Calculated properties

Calculations on Ta2O5 (Cmmm) (+1.5% uniaxial strain along [100]) with DFT-PBE yield a longest distance from Ta to its first shell of neighbours of 2.209 Å and a mean transverse strain of -0.421 %.